Calculated properties

When O₂/α-cristobalite SiO₂(101) with 4.9 NH₂ nm⁻² (non-dissociative adsorption, θ = 0.61 nm⁻²) is calculated with r²SCAN+rVV10 (remark: the surface is metastable, as it has a lower form), the shortest nonbonded distance from adsorbate O to surface H is 2.52 Å and the largest change in O-O bond length on adsorption is 0.001 Å.